Simulation summary

AgV4Te8 (001) (F-43m, No. 216), d_slab = 10.9 Å / DFT-LDA / net magnetic moment μ: 0.5 μ_B/atom
Ga2ScN3 (Cmc21, No. 36) / GGA-PBEsol / atomic volume: 12 Å3/atom
La2CoSi2 (C2/m) / r²SCAN / mean interatomic distance between silicon and its 2 nearest neighbouring atoms: 2.406 angstrom
gamma′-Ni3Al (Pm-3m), Pb substituting for Ni, 1 in 24 / BEEF-vdW / electronic density of states near the Fermi level (within about 0.4 eV): 0.946 states/eV per atom / spin polarization near the Fermi level: -13.91 % / total spin magnetic moment of the cell: 2.298 Bohr magnetons / largest single-site spin moment (m_max): 0.209 Bohr magnetons
WAlLaO6 (11-20) (P312, No. 149), d_slab = 7.6 Å / HSE / surface energy γ: 1.3 J/m^2
Zn4CuSc5 (P4/mmm, No. 123) / PET-MAD-S 1.6 (machine-learned potential) / lowest q = 0 optical phonon frequency ν_opt (minus sign if imaginary): 59.89 1/cm
triiron aluminide (P4/mmm, No. 123), Cu-on-Fe substitution (CuFe) (next to 4 Al and 10 Fe), 1 of 24 replaced / SevenNet-l3i5 (machine-learned potential) / substitution energy E_sub: 0.0 eV
Ni2Mn3Cr (Amm2, No. 38) / BEEF-vdW (remark: doubtful: it includes the strain energy of another functional's geometry) / CrNi5–CrMn5 mixing energy (Amm2 endmembers as reference): 8.548 meV atom⁻¹
ZrSc2O (11-20) (P63/mmc, No. 194), d_slab = 6.3 Å / r²SCAN / avg. NN distance rNN: 2.340 angstrom / slab thickness d between the centres of the outermost atoms: 4.726 angstrom / minimum distance between any two atoms: 2.058 angstrom
Hf3S4Te2 (P3m1), Ta substituting for Hf (site 2 of 3), 1 in 12 / EV93 / electronic density of states near the Fermi level (within about 0.4 eV): 0.275 states/eV per atom
LaO (I-43m), (001) surface, 11.1 Å film / MACE-MPA-0 (machine-learned potential) / surface energy γ: 0.4 J/m^2
NiRh2ScB (P4/mmm, No. 123), Co-on-Rh substitution (CoRh), 1 of 12 replaced / HSE (remark: doubtful: it includes the strain energy of another functional's geometry) / substitution energy E_sub: 1.8 eV
VZr2Te4 (C2/m, No. 12) / r²SCAN / atomic volume: 27 Å3/atom
CuThPO (100) (P4/nmm, No. 129), d_slab = 3.9 Å / HSEsol / calculated smallest valence-to-conduction band gap at the same k-point: 0.501 eV
ordered Sn0.5Ge0.5 (10-10) (P63mc, No. 186), 11.2 Å film with H-terminated surfaces / DFT-LDA / calculated VBM–CBM gap: 0.3 eV
AlRu3Sc2 (Cmmm, No. 65) / GGA-PBEsol / elastic-constant Debye temperature TD: 399.0 K